DFT results

When MoPdZr₂ (P4/mmm, No. 123) is calculated with r2SCAN, the nearest-neighbour Zr–Mo distance is 2.85 angstrom and the nearest-neighbour Zr–Pd distance is 2.92 angstrom.
We ran r2SCAN on La₈MgY₂ (C2/m, No. 12) and found that its calculated E_g is 0.0 eV.
We ran r2SCAN on GdGa2 (P6/mmm) and found that its bulk modulus B_0 is 80 GPa.
When Ga₄La₂Ni₃Zn (P4̄m2, No. 115) is calculated with r2SCAN, the mean atoms-in-molecules (AIM) charge on La is 1.52 e, the mean atoms-in-molecules (AIM) charge on Ni is -0.65 e, the mean atoms-in-molecules (AIM) charge on Zn is -0.19 e and the mean atoms-in-molecules (AIM) charge on Ga is -0.22 e.
We ran r2SCAN on Heusler MnNi₂Sn and found that its stiffness coefficient c11 is 174 GPa, its stiffness coefficient c12 is 143 GPa and its stiffness coefficient c44 is 93.1 GPa.
In the lab, Mn2O4Si (Pnma) shows a bulk modulus of 128 GPa (300 K, isothermal, isotropic average). We ran r2SCAN+U on Mn₂O₄Si (Pnma, No. 62) and found that its hydrostatic pressure coefficient of the energy gap is 13.3 meV/GPa, its calculated dE_g/d ln V is -1.68 eV, its calculated volume deformation potential of the minimum direct band gap is -1.72 eV, its normalized volume derivative of the magnetic moment, (V/M)(dM/dV) is 0.07 and its bulk modulus under hydrostatic loading is 127 GPa.
When Ba₂Cr₂F₁₁Tl (I4/mmm, No. 139) is calculated with r2SCAN+U, the atomic volume is 17 Å³ per atom.
We ran r2SCAN on GeMg₄Sn (R3̄m, No. 166) and found that its conduction-band density-of-states effective mass is 0.60 m_0, its 300 K effective density of conduction-band states N_C is 1.2e+19 cm⁻³, its splitting between the lowest and second-lowest conduction bands is 0.18 eV, its hole effective mass is 0.30 m_0, its valence-band density-of-states effective mass is 0.89 m_0 and its N_V (300 K) is 2.1e+19 cm⁻³.
When InIrZr (P6̄2m, No. 189) is calculated with r2SCAN, the worst-axis ρ_0λ is 48.8 ×10⁻¹⁶ Ω m² and the current spin polarization is 15 %.
We ran r2SCAN on Rb6Au3O (R-3) and found that its n(Rb 4p) per atom summed over filled states is 6.0, its DOS-weighted average of E − E_F over occupied Rb 4p states is -12.88 eV, its n(Au 5d) per atom summed over filled states is 9.9, its DOS-weighted average of E − E_F over occupied Au 5d states is -4.17 eV, its n(O 2p) per atom summed over filled states is 5.3 and its DOS-weighted average of E − E_F over occupied O 2p states is -1.76 eV.
When FeNiZr (Imma, No. 74) is calculated with r2SCAN, the n(Zr 4d) per atom summed over filled states is 3.2, the DOS-weighted average of E − E_F over occupied Zr 4d states is -2.38 eV, the n(Fe 3d) per atom summed over filled states is 6.7, the DOS-weighted average of E − E_F over occupied Fe 3d states is -2.76 eV, the n(Ni 3d) per atom summed over filled states is 8.8 and the DOS-weighted average of E − E_F over occupied Ni 3d states is -2.45 eV.
We ran r2SCAN+rVV10 on Cl₆H₂Si (C2/c, No. 15) and found that its effective electron mass at 28° to the ab-plane normal is 0.66 m_0, its m_e*[010] is 0.87 m_0 and its electron effective mass at 10° from [101̄] is 0.92 m_0.